RuGe (C2/m, No. 12)
functional: rVV10
energy of formation: -0.02 eV per atom

Fe4Co6Pd5Pt (P-1, No. 2)
functional: GGA-PBEsol
volume: 12.5 Å³ per atom